Computed values

According to HSE06 hybrid DFT, the Ag_Cd defect in Ag2CdSiTe4 (I-42m) has an ε(0/-) − E_v of 0.04 eV and an E_c − ε(0/-) of 1.07 eV.
According to HSE06 hybrid DFT, the Y_As defect in zircon-type YAsO4 has an ε(4+/3+) − E_v of 0.29 eV and an E_c − ε(4+/3+) of 5.82 eV.